{"formula": "stannite Cu2CdGeSe4", "sg": "I-42m", "xc": "r²SCAN+rVV10", "average volume per atom [Å³/atom]": 22.8}
{"formula": "Ge5Sn3C6", "sg": "Cm", "xc": "HISS", "average volume per atom [Å³/atom]": 15.9}
{"formula": "Ta6Nb", "sg": "R-3", "xc": "HSEsol", "average volume per atom [Å³/atom]": 17.7}
{"formula": "Mn2Co4Al3In3", "sg": "I4/mmm", "xc": "HSE06 hybrid DFT", "remark": "doubtful", "average volume per atom [Å³/atom]": 15.5}
{"formula": "In3Ga2As4Sb", "sg": "R3m", "xc": "r2SCAN meta-GGA", "average volume per atom [Å³/atom]": 27.5}
{"formula": "Zr2WS6", "sg": "C2/m", "xc": "DFT-LDA", "average volume per atom [Å³/atom]": 19.0}
{"formula": "Pb2Ge2SeSTe2", "sg": "Pm", "xc": "PET-MAD-S 1.6 (machine-learned potential)", "remark": "doubtful: the cells may differ in a second way, such as a distortion that only some of them made, so their differences needn't come from the stated change", "average volume per atom [Å³/atom]": 29.4}
{"formula": "Hf2PdAl3", "sg": "R-3m", "xc": "SCAN", "average volume per atom [Å³/atom]": 16.6}